oxygen vacancy near the a-Y2O3/a-SiO2 interface, within a-Y2O3, 1.7 Å beyond interface 1, first shell of 4 Y; HSE06 hybrid DFT (remark: one site in one model; the glass itself may hold the carrier; not converged with the cell's size; a lower structure may be missing; this method missed its lab check); transition level above valence band of amorphous Y2O3 (+2/0) 4.18 eV; transition level below conduction band of amorphous Y2O3 (+2/0) 0.97 eV; transition level above valence band of amorphous SiO2 (+2/0) 5.66 eV; transition level below conduction band of amorphous SiO2 (+2/0) 1.81 eV